crystal, space group, system, theory, "distance from the Ta atom to its nearest neighbour, As (charge +2) [Å]", displacement of the Ta atom from the lattice site (charge +2) [Å], "distance from the Ta atom to its nearest neighbour, As (charge +1) [Å]", displacement of the Ta atom from the lattice site (charge +1) [Å], "distance from the Ta atom to its nearest neighbour, As (charge 0) [Å]", displacement of the Ta atom from the lattice site (charge 0) [Å]
InAl3As4, P-43m, "Ta on Al's site, an ordered alloy", HSE06 hybrid DFT, 2.47, 0.02, 2.51, 0.01, 2.54, 0.01